DFT-r2SCAN run on monoclinic NaCu2H2Se2O10 in C2/m, no. 12, neutral vacant Cu site, 34 atoms per supercell finished: net magnetic moment of the simulation cell (spin only) = 1 Bohr magnetons, highest spin magnetic moment among all atomic sites = 0.353 Bohr magnetons
rVV10 run on Mo2STe3 in P-6m2, neutral Mo-on-Te antisite (site 1 of 3), 48-atom cell (remark: doubtful: the moment doesn't fit the electron count, so bands are partly filled on this k-mesh) finished: net magnetic moment of the simulation cell (spin only) = 0.613 Bohr magnetons, highest spin magnetic moment among all atomic sites = 0.115 Bohr magnetons
mBEEF run on orthorhombic LiCNS in Pnma, no. 62, neutral antisite C on the S sublattice, 32 atoms per supercell finished: net magnetic moment of the simulation cell (spin only) = 2.004 Bohr magnetons, highest spin magnetic moment among all atomic sites = 0.667 Bohr magnetons
DFT (LDA) run on rhombohedral K2SrSnCl6 in R3, no. 146, neutral antisite Sr on the K sublattice (site 1 of 2), 30 atoms per supercell finished: net magnetic moment of the simulation cell (spin only) = 1 Bohr magnetons, highest spin magnetic moment among all atomic sites = 0.255 Bohr magnetons
DFT-PBEsol run on monoclinic BaO6Br2 in C2/c, no. 15, neutral vacant Ba site, 36 atoms per supercell finished: net magnetic moment of the simulation cell (spin only) = 2 Bohr magnetons, highest spin magnetic moment among all atomic sites = 0.118 Bohr magnetons
r²SCAN+rVV10 run on monoclinic MgInF5 in C2/c, no. 15, neutral vacant F site (site 1 of 3), 28 atoms per supercell finished: net magnetic moment of the simulation cell (spin only) = 1 Bohr magnetons
DFT-r2SCAN run on tetragonal Ge in P42/mnm, no. 136, neutral single vacancy (site 1 of 2), 48 atoms per supercell (remark: doubtful) finished: net magnetic moment of the simulation cell (spin only) = 0.250 Bohr magnetons, highest spin magnetic moment among all atomic sites = 0.018 Bohr magnetons
DFT-PBEsol run on rock-salt PbTe in Fm-3m, Re substituting for Pb, 6.25% Re (remark: doubtful: the moment doesn't fit the electron count, so bands are partly filled on this k-mesh) finished: net magnetic moment of the simulation cell (spin only) = 0.892 Bohr magnetons, highest spin magnetic moment among all atomic sites = 0.504 Bohr magnetons